{"compound": "aqueous [MoO3(C7H4O3)(H2O)]²⁻", "system": "octahedral, singlet, ligand bound by 1 carboxyl O and 1 phenolic O; ligand, in any protonation state: salicylate", "method": "B3LYP-D4/C-PCM with 12 explicit outer waters", "mean Mo–O bond length to the ligand's phenol group [Å]": 2.105, "mean coordination bond length ⟨Mo–O(carboxyl)⟩ [Å]": 2.176, "mean bond length ⟨Mo–O_oxo⟩ [Å]": 1.751, "average Mo–OH₂ bond length [Å]": 2.380, "total number of HBs donated to the outer solvating waters": 2, "total number of HBs accepted from the outer solvating waters": 8}